Calculated properties

| Formula | Symmetry | Theory | Result |
|---|---|---|---|
| Y2Pt3AuGe4 | P-4m2 | DFT (r2SCAN) | wavelength (dip in reflectance) 520 nm; reflectance (dip in reflectance) 40 % |
| Ca2GaSi | P2_1/m | DFT (r2SCAN) | unscreened plasma energy of free electrons 2.60 eV; least unscreened plasma energy over polarisations 1.72 eV; lowest plasmon 13.03 eV; sunlight absorbed by an opaque piece 58 %; daylight through a 10 nm film 30 %; width of hyperbolic range 0.11 eV |
| Nb2VRu3 | P4/mmm | DFT (r2SCAN) | mean Bader basin volume (Nb) 13.6 Å³; mean Bader basin volume (V) 9.0 Å³; mean Bader basin volume (Ru) 17.9 Å³ |
| C17H17FO2 | P-1 | hybrid DFT (HSE06) | theoretical band gap 3.62 eV |